With PET-OMAD-S (machine-learned potential), we obtain for orthorhombic Cd8La2LiZn (space group Pmm2, orthorhombic) a Hill-averaged shear modulus GH of 20.00 GPa, a polycrystalline Young's modulus (Hill) of 53.35 GPa, a highest phonon frequency at q = 0 for the cell used in the calculation of 410.5 1/cm, a ν (Hill average) of 0.334, a vL (polycrystal) of 3.223 km s⁻¹ and a transverse elastic wave velocity in the polycrystal of 1.610 km s⁻¹.
Calculations on a neutral La vacancy in La2ScRh4P3 (space group P-4m2) (30-atom cell, from the pure elements) with HSE (remark: doubtful: it includes the strain energy of another functional's geometry) yield a defect formation enthalpy ΔHf of 4.3 eV.
Calculations on a neutral lithium interstitial defect in trigonal ordered Ga0.125Al0.875P (space group P3m1, trigonal) (relative to the pure elements, supercell of 48 atoms) with GGA-PBEsol yield a defect formation enthalpy ΔHf of 0.4 eV.
Calculations on a neutral Ti-on-Mo antisite (site 2 of 2) in Ti2SiMoC4 (space group P3m1) (48-atom cell) with r2SCAN+SOC yield an electronic density of states near the Fermi level (within about 0.4 eV) of 0.361 states/eV per atom.
Calculations on Li substituting for Mg in Ca2MgRuO6 (space group C2/m) (1 in 4) with GGA-PBEsol yield a substitutional energy of 2.5 eV.
Calculations on TiNiGe half-Heusler with r²SCAN yield an atomic volume of 15 A^3/atom.
Calculations on a neutral indium interstitial in orthorhombic In2Ga2PAs3 (space group Fmm2, orthorhombic) (relative to the pure elements, supercell of 32 atoms) with GGA-PBEsol yield a defect formation enthalpy ΔHf of 3.1 eV.
With HISS, we obtain for a neutral Ar interstitial in AuAg (space group P-3m1) (36-atom cell) (remark: doubtful) an electronic density of states near the Fermi level (within about 0.4 eV) of 0.251 states/eV per atom.
With r²SCAN, we obtain for a neutral germanium vacancy (next to 1 Ge, 1 Si and 2 Sn) in monoclinic ordered Sn0.3Ge0.3Si0.4 (space group Cm, monoclinic) (30-atom simulation cell) an average nearest-neighbor outward relaxation at the defect site of -0.368 Å and a maximum displacement of a host atom from its unrelaxed position of 0.488 Å.
Calculations on a mercury substitutional on gallium in cubic MnFeNiGa (space group F-43m, cubic) (1/8 substitution) with r2SCAN+rVV10 (remark: doubtful: the cell isn't fully relaxed) yield an electronic density of states near the Fermi level (within about 0.4 eV) of 0.626 states/eV per atom, a degree of spin polarisation around EF of -33.53 %, a cell spin magnetic moment of 49.35 Bohr magnetons and a largest on-site spin moment of 3.517 Bohr magnetons.
With GGA-PBEsol, we obtain for trigonal V2CoNi2Si4 (space group P3m1, trigonal) a net magnetization of 0.2 Bohr magnetons per atom.
With r2SCAN+D3(BJ)-ATM, we obtain for the (1 0 0) surface of tetragonal AgCuHgSiS4 (space group I-4, tetragonal) (d_slab = 8.3 Å) an electron affinity of 5.7 eV.
With r²SCAN, we obtain for neutral nickel on the manganese site in rhombohedral Ca3MnNiO6 (space group R-3c, rhombohedral) (44-atom simulation cell) (remark: not the ground state) an average nearest-neighbor outward relaxation at the defect site of -0.021 Å and a maximum displacement of a host atom from its unrelaxed position of 0.025 Å.
Calculations on double perovskite Ca2CoTeO6 with r2SCAN+rVV10 yield a formation energy from the elements of -2.2 eV/atom.
Calculations on a mercury substitutional on indium in tetragonal InCuFe2Se4 (space group I-42m, tetragonal) (1/4 substitution) with PBE0 (remark: doubtful: the run may have ended in a false, metastable or unconverged electronic or spin state) yield a calculated widest band gap in the vicinity of the Fermi level of 1.519 eV and a calculated energy gap between occupied and unoccupied states of 0.000 eV.
With HSE03, we obtain for a neutral sulfur vacancy (site 3 of 6) in trigonal CdZn7S6Te2 (space group P3m1, trigonal) (48-atom simulation cell) a calculated widest band gap in the vicinity of the Fermi level of 1.118 eV and a calculated energy gap between occupied and unoccupied states of 1.118 eV.